At the DFT (r2SCAN) level, the CaZnP (100) surface in C2/m (9.6 Å thin film) shows an avg. NN distance rNN of 2.585 Å, a separation of the film's two opposite outermost atomic planes of 7.519 Å and a min. internuclear distance of 2.399 Å.
At the DFT (r2SCAN) level, the (11-20) surface of Zr2PbC in P63/mmc (6.7 Å film) shows an avg. NN distance rNN of 2.417 Å, a separation of the film's two opposite outermost atomic planes of 5.027 Å and a min. internuclear distance of 2.155 Å.
According to DFT (r2SCAN), the (110) surface of Fe4Pt5 in I4/mmm (11.4 Å film) has an avg. NN distance rNN of 2.629 Å, a separation of the film's two opposite outermost atomic planes of 9.576 Å and a min. internuclear distance of 2.595 Å.
According to DFT (r2SCAN), the La3B4 (100) surface in Immm (7.9 Å thin film) has an avg. NN distance rNN of 2.061 Å, a separation of the film's two opposite outermost atomic planes of 7.281 Å and a min. internuclear distance of 1.557 Å.
At the DFT (r2SCAN) level, the RuAgO4 (010) surface in P-1 (4.8 Å thin film) shows an avg. NN distance rNN of 1.795 Å, a separation of the film's two opposite outermost atomic planes of 3.681 Å and a min. internuclear distance of 1.399 Å.
According to DFT (r2SCAN), the Nb8Ir (100) surface in I4/mmm (4.8 Å thin film) has an avg. NN distance rNN of 2.713 Å, a separation of the film's two opposite outermost atomic planes of 2.945 Å and a min. internuclear distance of 2.680 Å.
According to hybrid DFT (HSE06), the Sr2SbSnP (010) surface in P21/m (17.6 Å thin film) has an avg. NN distance rNN of 2.786 Å, a separation of the film's two opposite outermost atomic planes of 16.38 Å and a min. internuclear distance of 2.405 Å.
According to DFT (r2SCAN), the (100) surface of CaPt3Si in I4mm (4.0 Å film) has an avg. NN distance rNN of 2.434 Å, a separation of the film's two opposite outermost atomic planes of 2.709 Å and a min. internuclear distance of 2.278 Å.
According to hybrid DFT (HSE06), the CdInPS (11-20) surface in R3m (6.2 Å thin film) has an avg. NN distance rNN of 2.499 Å, a separation of the film's two opposite outermost atomic planes of 4.645 Å and a min. internuclear distance of 2.453 Å.
According to DFT (PBEsol), the HfCo6Zn5 (010) surface in Cmmm (18.2 Å thin film) has an avg. NN distance rNN of 2.451 Å, a separation of the film's two opposite outermost atomic planes of 16.44 Å and a min. internuclear distance of 2.421 Å.
At the DFT (r2SCAN) level, the VMo2 (010) surface in Cmcm (19.5 Å thin film) shows an avg. NN distance rNN of 2.639 Å, a separation of the film's two opposite outermost atomic planes of 17.42 Å and a min. internuclear distance of 2.610 Å.
At the HSE06+D3 level, a 2D slab of InSb5Te9 in Cm (1-layer-thick film) shows an avg. NN distance rNN of 2.968 Å, a geometric thickness (center to center of the outermost atoms) of 7.338 Å, a lattice parameter a of 4.237 Å and a lattice constant b of 22.04 Å.
At the DFT (r2SCAN) level, the YAuSi (11-20) surface in P-6m2 (6.4 Å thin film) shows an avg. NN distance rNN of 2.640 Å, a separation of the film's two opposite outermost atomic planes of 4.651 Å and a min. internuclear distance of 2.450 Å.
According to DFT (r2SCAN), the Zr3TaN2 (100) surface in Cmcm (11.4 Å thin film) has an avg. NN distance rNN of 2.197 Å, a separation of the film's two opposite outermost atomic planes of 10.50 Å and a min. internuclear distance of 2.130 Å.
At the hybrid DFT (HSE06) level, the K4ZnSb2 (11-20) surface in R-3m (8.9 Å thin film) shows an avg. NN distance rNN of 3.044 Å, a separation of the film's two opposite outermost atomic planes of 6.153 Å and a min. internuclear distance of 2.488 Å.
According to DFT (r2SCAN), the CsCuF3 (100) surface in P4/mbm (12.9 Å thin film) has an avg. NN distance rNN of 2.093 Å, a separation of the film's two opposite outermost atomic planes of 11.80 Å and a min. internuclear distance of 1.815 Å.